Within RPBE on rescaled PBEsol geometries, B-steps, running along a close-packed direction with triangular microfacets, on the (111) surface of Ir (Fm3̄m) (not reconstructed, height of one monolayer) (remark: the same calculation in r2SCAN+rVV10 missed its lab check) is found to have a formation energy per unit step length extrapolated to the non-interacting step limit from terrace widths between 5.5 and 14.9 Å of 185.4 meV/Å.

Within r²SCAN + harmonic transition-state theory, Si dangling bond back-bonded to two Si and one O near the Al₂O₃/Si(001) interface (0.6 Å into the Si from interface 2, the lower (001) face of Si against Al2O3, total charge +1, reaction: Si-H + H on an anion → bare Si + H2) (remark: one path at one site in one model; the reactants have a lower arrangement; only H's modes are counted; no tunnelling; the same calculation in HSE06 missed its lab check) is found to have a kH/kD for the forward reaction at 125 °C of 2.6 and a kH/kD for the forward reaction at 400 °C of 1.9.

Within DD-r²SCAN, Tc_Al in AlN (ground-state structure at each charge state q) (remark: not checked against measurements) is found to have a relaxation volume in charge state 0 of 4.5 Å³, a biaxial strain coefficient of the formation energy, (001) plane, tensile strain positive, charge state q = 0 of -182 meV/% and a slope of defect formation energy vs. axial tensile strain, uniaxial stress in the [100] direction, q = 0 of -65 meV/%.

Within LAK on r²SCAN geometries, an O atom (bonded to 1 In and 2 Ga at 1.87 to 2.15 Å) in amorphous InGaZnO4 (defect-free, quenched sample 1) (remark: such values missed their lab check; a learned potential made the glass) is found to have a ¹⁷O quadrupole coupling C_Q (eQV_zz/h) of 5.18 MHz.

Within optB88-vdW//rev-vdW-DF2, adsorbed MoOF₄ on Mo(110) (remark: the same calculation in rev-vdW-DF2 missed its lab check on binding energies) is found to have a harmonic free energy of adsorption at 10 Pa and 200 °C of -2.33 eV, a harmonic free energy of adsorption at 10 Pa and 300 °C of -2.06 eV and a harmonic free energy of adsorption at 10 Pa and 400 °C of -1.78 eV.

gaseous InMe(OH) (name: hydroxo(methyl)indium) was studied in ωB97M-V//ωB97X-D3(BJ), where its In 5s contribution to the hole orbital after ionisation without geometry relaxation equals 34 %, its In 5p contribution to the hole orbital after ionisation without geometry relaxation equals 26 %, its C 2p contribution to the hole orbital after ionisation without geometry relaxation equals 18 %, its O 2p contribution to the hole orbital after ionisation without geometry relaxation equals 11 %, its weight of the vertical-ionisation hole orbital outside the span of the occupied free-atom shells equals 7 % and its √⟨r²⟩ of the orbital emptied upon vertical ionization equals 2.0 angstrom.

An O atom (bonded to 3 Ga at 1.84 to 1.93 Å) in Ga₂O₃ with an amorphous structure (pristine, quenched model 3) was studied in HSE06 on r²SCAN geometries (remark: such values missed their lab check; a learned potential made the glass), where its ¹⁷O quadrupole coupling C_Q (eQV_zz/h) equals 5.29 MHz.

An O atom (bonded to 2 Ga and 1 Zn at 1.79 to 1.95 Å) in amorphous oxide of Ga and Zn in the atomic ratio 1:1 (pristine, quenched model 1) was studied in LAK on r²SCAN geometries (remark: such values missed their lab check; a learned potential made the glass), where its ¹⁷O quadrupole coupling C_Q (eQV_zz/h) equals 4.86 MHz.

Within harmonic transition-state theory on rev-vdW-DF2, Ru(CH₃)Cl(CO)₃* → RuCl(CO)₃* + CH₃* on Ru(0001) (remark: this method missed its lab check on barriers; no saddle, as the path falls straight to the products) is found to have a base-10 logarithm of the forward reaction rate constant in s⁻¹ at 200 °C of 10.3, a base-10 logarithm of the forward reaction rate constant in s⁻¹ at 300 °C of 10.7, a base-10 logarithm of the forward reaction rate constant in s⁻¹ at 400 °C of 10.9 and a common logarithm of the rate constant of the back reaction in s⁻¹ per site, at 300 °C and unit coverages of 3.7.

a two-atom system of uncharged Sr and Pb in free space (lowest of the calculated electronic states) was studied in scalar-relativistic r²SCAN, where its HOMO energy at 1.4 Å equals -3.57 eV, its HOMO energy at 1.5 Å equals -3.45 eV, its HOMO energy at 1.6 Å equals -3.34 eV, its HOMO energy at 1.8 Å equals -3.16 eV, its HOMO energy at 2 Å equals -2.99 eV and its HOMO energy at 2.2 Å equals -3.42 eV.

The reaction [C11H19O2]* + HfCl4 → Cl* + [C11H19O2]HfCl3* at a full inhibitor layer of 2,2,6,6-tetramethyl-3,5-heptanedione (enol) (bound by Hthd + OH* → C11H19O2* + H2O; 1.7 per nm²) on amorphous HfO2 with 6.7 OH per nm² (1.19 nm² cell, gas at 10 Pa) was studied in transition-state theory on HSE06-D3(BJ)//r²SCAN+rVV10 (remark: not checked against measurements; an unconfirmed saddle; in the adsorbed product the ligand only bridges to the surface; one patch of a glass that a learned potential made; with estimated vibrations), where its log10 of the reverse rate constant in s⁻¹ at 250 °C equals 3.6.

Within transition-state theory on RPBE//r²SCAN+rVV10, the reaction O-MoCl4* + H2O → O-MoCl3(OH)* + HCl (co-reactant's ligand exchange; following O-H* + MoCl5 → O-MoCl4* + HCl; the grafted Mo is bonded to one O of the surface) on alpha-cristobalite SiO₂ (101) surface, single silanol coverage 4.9 /nm² (A = 1.63 nm² per surface cell) (remark: r2SCAN+rVV10 missed its lab check on barriers; a lower path may exist; the products lie above the transition state) is found to have a base-10 logarithm of the per-site rate (s⁻¹, per free site) of barrier crossing from the gas at 1 Torr and 200 °C of -3.7, a base-10 logarithm of the per-site rate (s⁻¹, per free site) of barrier crossing from the gas at 1 Torr and 300 °C of -2.9, a base-10 logarithm of the per-site rate (s⁻¹, per free site) of barrier crossing from the gas at 1 Torr and 400 °C of -2.3, a log10 of the rate constant in s⁻¹ from the adsorbed state at 100 °C of 2.6, a log10 of the rate constant in s⁻¹ from the adsorbed state at 200 °C of 4.7 and a log10 of the rate constant in s⁻¹ from the adsorbed state at 300 °C of 6.0.

Within r²SCAN+rVV10, an unsupported (001) nanosheet comprising 6 cationic layers of m-Hf₀.₅Zr₀.₅O₂ (P21/c) (1 HCl adsorbed on each side of the slab per 27 Å² cell, alternating Hf and Zr cation planes) (remark: not checked against measurements; sensitive to the arrangement of H) is found to have an unsigned vacuum potential jump ΔV_vac between opposite faces of 0.67 eV and a ΔIP vs. bare film (bulk VBM reference, mean of both surfaces) of 0.11 eV.

free-standing defect-free H-phase WSe₂ monolayer with one Ag adatom, at 6% biaxial tensile strain was studied in r²SCAN+rVV10 (remark: this method missed its lab check; may not be converged), where its Eb at the lowest-energy site, relative to the free atom (positive = bound) equals 0.85 eV, its ETS (through-sheet penetration, free atom = 0) equals 0.89 eV, its formation energy at the most stable site, referenced to bulk Ag equals 2.31 eV and its energy change on moving one Ag atom from the bulk to the transition state for crossing the sheet equals 4.06 eV.

the gas-phase reaction Al(C2H5)2(EtCp) → Al(C2H5)(EtCp) + C2H5 was studied in PBE0-D3(BJ) (remark: not checked against measurements), where its ΔH_rxn at 298 K equals 285.8 kJ mol⁻¹ and its ΔS_rxn (298 K, 1 bar) equals 200 J/(mol K).

Within scalar-relativistic Hartree-Fock, an isolated pair of neutral As and Au atoms (lowest electronic state found, head-on collision, by centre-of-mass energy) (remark: not checked against measurements) is found to have a distance of closest approach at 1000 eV of 0.685 angstrom and a distance of closest approach at 3000 eV of 0.505 angstrom.